Simulation summary

MgCd$_{4}$S$_{5}$ (Cm), P substitutional on S (PS) (site 2 of 5), substituted fraction x = 1/15 | LAK | largest atomic spin magnetic moment 0.309 Bohr magnetons
CaCuO2 (Cmmm), (110) surface, 18.9 Å film | GGA-PBEsol | work function 5.80 eV
W2MoCrN4 (P-6m2), (11-20) surface, 7.0 Å film | HSE | work function 4.39 eV
CaLa$_{2}$Pt$_{2}$ (P4/mbm) | HSE | calculated E$_{gap}$ 0.00 eV